Simulation summary

With r2SCAN, we obtain for monoclinic Mg8PtZn2 (space group C2/m, #12) a Bader volume averaged over Mg sites of 8.0 Å3, a Bader volume averaged over Pt sites of 55.8 Å3 and a Bader volume averaged over Zn sites of 46.4 Å3.

Calculations on cubic Fr2NaScCl6 (space group Fm-3m, #225) with r2SCAN+rVV10 yield a density of states effective mass for electrons of 12 m0, a conduction band effective density of states N_c at 300 K of 1.1e+21 cm^-3, an energy difference between the first and second conduction bands of 0.00 eV, a hole effective mass m_p* of 2.5 m0, a density of states effective mass of holes of 9.5 m0 and an effective density of states for holes at T = 300 K of 7.3e+20 cm^-3.

Calculations on LiTlYBr5 (space group C2/c) with r2SCAN+rVV10 yield an average net Bader charge per Li atom of 0.90 e, an average net Bader charge per Tl atom of 0.73 e, an average net Bader charge per Y atom of 2.10 e and an average net Bader charge per Br atom of -0.75 e.

With r2SCAN+U, we obtain for trigonal Ac3Al2VO9 (space group P-3m1, #164) a net magnetic moment μ of 0.00 μB per atom.

Calculations on ZrNI (space group R-3m) with HSE06 yield a computed E_gap of 1.48 eV.

With r2SCAN, we obtain for Ba2Ca3Si7 (space group P-62m) a formation energy of -0.53 eV per atom.

With r2SCAN, we obtain for Zr3TaFe8 (space group R3m) a Ta-site μ_spin magnitude (incl. SOC) of 0.71 Bohr magnetons, a Fe-site μ_spin magnitude (incl. SOC) of 2.47 Bohr magnetons and a net spin magnetic moment including spin–orbit interaction of 14.67 μB per formula unit.

Calculations on orthorhombic RbTa3O6(TeO3)2 (space group Pbcm, #57) with r2SCAN yield a CBM effective mass of 1.50 m0.

Calculations on orthorhombic ScMn2Si2 (space group Pbcm, #57) with r2SCAN yield a Mn–Si nearest-neighbor distance of 2.33 Å and a Sc–Si nearest-neighbor distance of 2.74 Å.

With r2SCAN+rVV10, we obtain for monoclinic Rb3La2CeTe6 (space group C2/m, #12) a convex hull distance ΔE_hull of 0.0 meV atom⁻¹, an atomisation energy per atom of 4.24 eV per atom, a ρ of 4.96 g cm⁻³ and a formation energy with SOC of -1.711 eV per atom.

With r2SCAN, we obtain for tetragonal SrCu6Sb2 (space group P4/mmm, #123) a formation energy of -0.20 eV per atom.

With r2SCAN, we obtain for orthorhombic Ca3Tl5 (space group Cmcm, #63) a formation energy of -0.41 eV per atom.